r2SCAN meta-GGA run on In2Ga3N5 (No. 119) finished: hole mass (harmonic mean over directions) = 0.240 m_e
DFT (PBEsol) run on MgCdSn2P2As2 (No. 1) finished: hole mass (harmonic mean over directions) = 0.121 m_e, shear modulus (Hill average) = 25.08 GPa, Young's modulus (Hill average) = 65.67 GPa, highest zone-centre vibration of the computed cell = 352.4 cm⁻¹, energy of mixing from MgSnPAs and CdSnPAs in the Cc structure = -0.211 meV/atom, Poisson's ratio (Hill average) = 0.309
r2SCAN meta-GGA run on CsScGeBr6 (No. 149) (remark: doubtful) finished: hole mass (harmonic mean over directions) = 5.898 m_e
BLYP run on Ba2SrPbPt2O6 (No. 8) finished: hole mass (harmonic mean over directions) = 1.670 m_e
SG4 run on CsRb2LiF4 (No. 44) finished: hole mass (harmonic mean over directions) = 4.319 m_e
mTASK run on CsAlC2O6 (R-3) (remark: doubtful) finished: hole mass (harmonic mean over directions) = 5.233 m_e
DFT-LDA run on GaAl2Te3 (No. 12) finished: hole mass (harmonic mean over directions) = 0.414 m_e
DFT-LDA run on sodium tin trichloride (No. 36) finished: hole mass (harmonic mean over directions) = 1.285 m_e
r2SCAN+D3(BJ) run on HfSnSSe3 (No. 156) finished: hole mass (harmonic mean over directions) = 0.297 m_e
DFT (PBEsol) run on LiZn2GaO4 (No. 121) finished: hole mass (harmonic mean over directions) = 0.770 m_e, shear modulus (Hill average) = 42.53 GPa, Young's modulus (Hill average) = 113.8 GPa, elastic constant C11 = 141.4 GPa, elastic constant C12 = 97.24 GPa
MS0 run on Cd3HgS3Se (No. 38) finished: hole mass (harmonic mean over directions) = 0.262 m_e
DFT (PBEsol) run on KB2NbO6 (No. 148) (remark: doubtful) finished: hole mass (harmonic mean over directions) = 3.897 m_e
TASK run on potassium bismuth tungstate (No. 82) finished: hole mass (harmonic mean over directions) = 2.095 m_e
r2SCAN+rVV10 run on Na2CaPbCl6 (R3) (remark: doubtful) finished: hole mass (harmonic mean over directions) = 8.088 m_e
r2SCAN meta-GGA run on ScNbS4 (No. 13) finished: hole mass (harmonic mean over directions) = 0.327 m_e
r2SCAN+D3(BJ) run on NaGaP2Se3S3 (P1) finished: hole mass (harmonic mean over directions) = 1.127 m_e
DFT (PBEsol) run on YSc2In3S6 (No. 12) finished: hole mass (harmonic mean over directions) = 0.259 m_e, shear modulus (Hill average) = 29.60 GPa, Young's modulus (Hill average) = 74.61 GPa, Poisson's ratio (Hill average) = 0.260, longitudinal speed of sound in a polycrystal = 4.559 km/s
DFT (PBEsol) run on Ba2GaO3Br (P4/nmm) finished: hole mass (harmonic mean over directions) = 1.820 m_e, shear modulus (Hill average) = 29.20 GPa, Young's modulus (Hill average) = 71.19 GPa, elastic constant C11 = 110.9 GPa, elastic constant C12 = 68.58 GPa
TASK run on Sc3InAlN5 (No. 44) finished: hole mass (harmonic mean over directions) = 0.489 m_e
r2SCAN meta-GGA run on Al5P3AsSb (R3m) finished: hole mass (harmonic mean over directions) = 0.294 m_e
MS2 run on CsZnAs (No. 194) finished: hole mass (harmonic mean over directions) = 0.109 m_e
rVV10 run on TiZr2S3Se3 (No. 156) (remark: doubtful: the gap is so narrow that the bands may be inverted) finished: hole mass (harmonic mean over directions) = 0.182 m_e
DFT (PBEsol) run on Ba2BO3Cl (No. 164) finished: hole mass (harmonic mean over directions) = 1.621 m_e, shear modulus (Hill average) = 23.12 GPa, Young's modulus (Hill average) = 60.64 GPa, elastic constant C11 = 108.7 GPa, elastic constant C12 = 44.12 GPa, elastic constant C13 = 28.31 GPa
SCAN+rVV10 run on scandium(III) telluride (No. 11) finished: hole mass (harmonic mean over directions) = 0.232 m_e
DFT (PBEsol) run on KTlS (P3m1) finished: hole mass (harmonic mean over directions) = 1.052 m_e, shear modulus (Hill average) = 8.61 GPa, Young's modulus (Hill average) = 22.27 GPa, elastic constant C11 = 31.11 GPa, elastic constant C12 = 10.50 GPa
optB88-vdW run on SnHgS2 (C2) finished: hole mass (harmonic mean over directions) = 0.549 m_e
r2SCAN meta-GGA run on Cu2CdGeS2Se2 (No. 42) finished: hole mass (harmonic mean over directions) = 0.469 m_e
LAK run on TlMgBiBr6 (No. 149) finished: hole mass (harmonic mean over directions) = 2.067 m_e
r2SCAN meta-GGA run on HfRhP (No. 216) finished: hole mass (harmonic mean over directions) = 0.292 m_e
r2SCAN meta-GGA run on TiSnTe4 (No. 82) (remark: doubtful: the gap is so narrow that the bands may be inverted) finished: hole mass (harmonic mean over directions) = 0.432 m_e
WC run on MgHgS2 (No. 115) finished: hole mass (harmonic mean over directions) = 0.348 m_e
r2SCAN+D3(BJ)-ATM run on Na2AuPO4 (No. 121) finished: hole mass (harmonic mean over directions) = 1.609 m_e